DFT results

Calculations on HfCu4Ga in F-43m with PBEsol yield a bulk modulus B of 152 GPa.
Calculations on Mn2Hg2STe3 in R3m with MACE-MPA-0 (machine-learned potential) yield a bulk modulus B of 39 GPa.
With PET-MAD-S 1.6 (machine-learned potential), we obtain for yttrium silver sulfide (YAgS2) in P-421m, no. 113 a bulk modulus B of 70 GPa.
With PET-OMat-S (machine-learned potential), we obtain for the Hf-Mn-Fe-Ru compound Hf2MnFeRu4 in I4/mmm, no. 139 a bulk modulus B of 203 GPa.
With PBEsol, we obtain for ScV2N in Cmmm a bulk modulus B of 160 GPa.
With SevenNet-l3i5 (machine-learned potential), we obtain for magnesium silver tin selenide (MgAg2SnSe4) in P-42m, no. 111 a bulk modulus B of 44 GPa.
With HSE06, we obtain for gadolinium copper manganese germanide (GdCuMnGe2) in I-4m2, no. 119 a bulk modulus B of 90 GPa.
Calculations on TiWGe2Si2 in F222, no. 22 with PBEsol yield a bulk modulus B of 169 GPa.
With PBEsol, we obtain for the Ti-Rh-Zn-Mg compound TiRh4Zn2Mg in P4/mmm, no. 123 a bulk modulus B of 185 GPa.
With PBEsol, we obtain for barium nickel silicide (BaNi2Si) in Pmmn, no. 59 a bulk modulus B of 70 GPa.
Calculations on the Al-Cu-Ni compound Al3Cu2Ni in Imma, no. 74 with PBEsol yield a bulk modulus B of 125 GPa.
Calculations on La4TeSe3S2 in Pm with HSE06+D3(BJ) yield a bulk modulus B of 36 GPa.